Calculated properties

According to r2SCAN+D3(BJ), Cd$_{5}$SeTe$_{4}$ in I$\bar{4}$, no. 82 (+6.75% shear strain between [110] and [001]) has an electron band mass of 0.09 m_0.
According to r2SCAN, CdSn$_{4}$Te$_{5}$ in P$\bar{6}$m2, no. 187 has a theoretical density of 5.217 g/cm^3, an average nearest-neighbor distance ⟨d$_{NN}$⟩ of 3.075 Å, a lattice constant a of 5.337 Å, a c-axis lattice parameter of 31.62 Å and an average distance from the Sn site to its 4 nearest neighbors of 3.100 Å.